r²SCAN gives rhombohedral In3As2 (R-3m) (on the lattice of Sc3As2) (remark: without LO-TO splitting) a highest Γ-point phonon frequency of 162 cm^-1.